Calculated properties

r²SCAN predicts that AlNOZn in #26 has a slope of Eg(T) at 300 K from lattice expansion alone of -0.05 meV/K, a zero-point lattice expansion (ZPLE) contribution to the band gap ZPR of -33 meV and a lattice-expansion term of the band-gap renormalisation at 300 K of -38 meV.
r²SCAN predicts that InGa3N4 in Cm has a bandgap temperature coefficient dE_g/dT at 300 K of -0.34 meV/K, a band gap ZPR of -193 meV, a total bandgap shift (zero-point + thermal) at 300 K of -250 meV, a ΔEg (0 K → 300 K) of -57 meV and an average electronic contribution to the dielectric constant of 6.00.
r²SCAN gives pyroxene-type BiGaO₃ a bandgap temperature coefficient dE_g/dT at 300 K of -0.53 meV/K, a band gap ZPR of -298 meV, a total bandgap shift (zero-point + thermal) at 300 K of -385 meV, a ΔEg (0 K → 300 K) of -87 meV and an average electronic contribution to the dielectric constant of 4.80.
r²SCAN gives calcium stannate in #63 a bandgap temperature coefficient dE_g/dT at 300 K of -1.00 meV/K, a band gap ZPR of -566 meV, a total bandgap shift (zero-point + thermal) at 300 K of -725 meV, a ΔEg (0 K → 300 K) of -159 meV and an average electronic contribution to the dielectric constant of 3.90.
r²SCAN predicts that zincblende zinc selenide in #216 has a slope of Eg(T) at 300 K from lattice expansion alone of -0.09 meV/K, a zero-point lattice expansion (ZPLE) contribution to the band gap ZPR of -18 meV and a lattice-expansion term of the band-gap renormalisation at 300 K of -33 meV.
r²SCAN gives tetragonal silver thiogallate an electron-phonon contribution to the band gap temperature coefficient at 300 K (fixed lattice) of -0.17 meV/K, a fixed-lattice el-ph contribution to ΔEg(ZPR) of -81 meV and an electron-phonon renormalization of the band gap at 300 K (fixed lattice) of -98 meV.
r²SCAN predicts that Ga2SbAs in I-42d has a bandgap temperature coefficient dE_g/dT at 300 K of -0.38 meV/K, a band gap ZPR of -56 meV, a total bandgap shift (zero-point + thermal) at 300 K of -135 meV, a ΔEg (0 K → 300 K) of -79 meV and an average electronic contribution to the dielectric constant of 13.50.
r²SCAN predicts that germanium disulfide in #122 has a bandgap temperature coefficient dE_g/dT at 300 K of -0.94 meV/K, a band gap ZPR of -227 meV, a total bandgap shift (zero-point + thermal) at 300 K of -392 meV, a ΔEg (0 K → 300 K) of -165 meV and an average electronic contribution to the dielectric constant of 5.30.
r²SCAN gives chalcopyrite AGSe a slope of Eg(T) at 300 K from lattice expansion alone of -0.07 meV/K, a zero-point lattice expansion (ZPLE) contribution to the band gap ZPR of -13 meV and a lattice-expansion term of the band-gap renormalisation at 300 K of -25 meV.
r²SCAN predicts that Ba₅O₁₅Ta₄ in #164 has an electron-phonon contribution to the band gap temperature coefficient at 300 K (fixed lattice) of -0.54 meV/K, a fixed-lattice el-ph contribution to ΔEg(ZPR) of -478 meV and an electron-phonon renormalization of the band gap at 300 K (fixed lattice) of -562 meV.
r²SCAN predicts that scheelite-type SrMoO4 in I41/a has an electron-phonon contribution to the band gap temperature coefficient at 300 K (fixed lattice) of -1.13 meV/K, a fixed-lattice el-ph contribution to ΔEg(ZPR) of -637 meV and an electron-phonon renormalization of the band gap at 300 K (fixed lattice) of -836 meV.
r²SCAN gives K2PdBr4 in P4/mmm an electron-phonon contribution to the band gap temperature coefficient at 300 K (fixed lattice) of -1.25 meV/K, a fixed-lattice el-ph contribution to ΔEg(ZPR) of -197 meV and an electron-phonon renormalization of the band gap at 300 K (fixed lattice) of -482 meV.
r²SCAN predicts that Al₄O₉Sr₃ in #2 has a bandgap temperature coefficient dE_g/dT at 300 K of -1.31 meV/K, a band gap ZPR of -675 meV, a total bandgap shift (zero-point + thermal) at 300 K of -920 meV, a ΔEg (0 K → 300 K) of -245 meV and an average electronic contribution to the dielectric constant of 2.80.
r²SCAN predicts that O₆SbSrTa in #163 has a bandgap temperature coefficient dE_g/dT at 300 K of -0.92 meV/K, a band gap ZPR of -615 meV, a total bandgap shift (zero-point + thermal) at 300 K of -776 meV, a ΔEg (0 K → 300 K) of -161 meV and an average electronic contribution to the dielectric constant of 3.60.
r²SCAN predicts that monoclinic Ga2S3 in Cc has an electron-phonon contribution to the band gap temperature coefficient at 300 K (fixed lattice) of -0.97 meV/K, a fixed-lattice el-ph contribution to ΔEg(ZPR) of -178 meV and an electron-phonon renormalization of the band gap at 300 K (fixed lattice) of -386 meV.
r²SCAN predicts that Cu₂HgS₄Si in #121 has a slope of Eg(T) at 300 K from lattice expansion alone of -0.19 meV/K, a zero-point lattice expansion (ZPLE) contribution to the band gap ZPR of -31 meV and a lattice-expansion term of the band-gap renormalisation at 300 K of -69 meV.
r²SCAN gives sulvanite-type copper tantalum telluride a bandgap temperature coefficient dE_g/dT at 300 K of -0.19 meV/K, a band gap ZPR of -14 meV, a total bandgap shift (zero-point + thermal) at 300 K of -58 meV, a ΔEg (0 K → 300 K) of -44 meV and an average electronic contribution to the dielectric constant of 8.80.
r²SCAN predicts that BeCuGaSe₃ in #8 has an electron-phonon contribution to the band gap temperature coefficient at 300 K (fixed lattice) of -0.27 meV/K, a fixed-lattice el-ph contribution to ΔEg(ZPR) of -59 meV and an electron-phonon renormalization of the band gap at 300 K (fixed lattice) of -114 meV.
r²SCAN gives In₂Li₂S₆Si in #9 a slope of Eg(T) at 300 K from lattice expansion alone of 0.02 meV/K, a zero-point lattice expansion (ZPLE) contribution to the band gap ZPR of 2 meV and a lattice-expansion term of the band-gap renormalisation at 300 K of 9 meV.
r²SCAN gives calcite-type cadmium carbonate an electron-phonon contribution to the band gap temperature coefficient at 300 K (fixed lattice) of -1.03 meV/K, a fixed-lattice el-ph contribution to ΔEg(ZPR) of -483 meV and an electron-phonon renormalization of the band gap at 300 K (fixed lattice) of -679 meV.
r²SCAN predicts that Ca₃MoO₆ in #148 has a slope of Eg(T) at 300 K from lattice expansion alone of -0.06 meV/K, a zero-point lattice expansion (ZPLE) contribution to the band gap ZPR of -16 meV and a lattice-expansion term of the band-gap renormalisation at 300 K of -26 meV.
r²SCAN predicts that lanthanum vanadate in #125 has a bandgap temperature coefficient dE_g/dT at 300 K of -0.85 meV/K, a band gap ZPR of -498 meV, a total bandgap shift (zero-point + thermal) at 300 K of -643 meV, a ΔEg (0 K → 300 K) of -145 meV and an average electronic contribution to the dielectric constant of 4.60.
r²SCAN predicts that wurtzite CdTe in P63mc has an electron-phonon contribution to the band gap temperature coefficient at 300 K (fixed lattice) of -0.34 meV/K, a fixed-lattice el-ph contribution to ΔEg(ZPR) of -34 meV and an electron-phonon renormalization of the band gap at 300 K (fixed lattice) of -121 meV.
r²SCAN predicts that BeCdP₄Sn₂ in #82 has a slope of Eg(T) at 300 K from lattice expansion alone of -0.02 meV/K, a zero-point lattice expansion (ZPLE) contribution to the band gap ZPR of -9 meV and a lattice-expansion term of the band-gap renormalisation at 300 K of -11 meV.
r²SCAN predicts that huntite-type YAB has a slope of Eg(T) at 300 K from lattice expansion alone of -0.03 meV/K, a zero-point lattice expansion (ZPLE) contribution to the band gap ZPR of -30 meV and a lattice-expansion term of the band-gap renormalisation at 300 K of -32 meV.
r²SCAN predicts that CuPt-ordered AsIn₂P has an electron-phonon contribution to the band gap temperature coefficient at 300 K (fixed lattice) of -0.24 meV/K, a fixed-lattice el-ph contribution to ΔEg(ZPR) of -32 meV and an electron-phonon renormalization of the band gap at 300 K (fixed lattice) of -87 meV.
r²SCAN gives CuAlTe2 in I-42d a bandgap temperature coefficient dE_g/dT at 300 K of -0.48 meV/K, a band gap ZPR of -69 meV, a total bandgap shift (zero-point + thermal) at 300 K of -170 meV, a ΔEg (0 K → 300 K) of -101 meV and an average electronic contribution to the dielectric constant of 8.60.
r²SCAN gives lithium hexafluorohafnate in #162 an electron-phonon contribution to the band gap temperature coefficient at 300 K (fixed lattice) of -2.12 meV/K, a fixed-lattice el-ph contribution to ΔEg(ZPR) of -1398 meV and an electron-phonon renormalization of the band gap at 300 K (fixed lattice) of -1717 meV.
r²SCAN gives chalcopyrite copper gallium sulfide a slope of Eg(T) at 300 K from lattice expansion alone of -0.14 meV/K, a zero-point lattice expansion (ZPLE) contribution to the band gap ZPR of -36 meV and a lattice-expansion term of the band-gap renormalisation at 300 K of -59 meV.
r²SCAN predicts that Al₂As₄Sr₃ in #15 has an electron-phonon contribution to the band gap temperature coefficient at 300 K (fixed lattice) of -0.31 meV/K, a fixed-lattice el-ph contribution to ΔEg(ZPR) of -76 meV and an electron-phonon renormalization of the band gap at 300 K (fixed lattice) of -138 meV.
r²SCAN predicts that 2H-CuScO2 in P63/mmc has a slope of Eg(T) at 300 K from lattice expansion alone of 0.00 meV/K, a zero-point lattice expansion (ZPLE) contribution to the band gap ZPR of -1 meV and a lattice-expansion term of the band-gap renormalisation at 300 K of 0.00 meV.
r²SCAN predicts that AlN₂Sc in #26 has a bandgap temperature coefficient dE_g/dT at 300 K of -0.40 meV/K, a band gap ZPR of -330 meV, a total bandgap shift (zero-point + thermal) at 300 K of -399 meV, a ΔEg (0 K → 300 K) of -69 meV and an average electronic contribution to the dielectric constant of 5.40.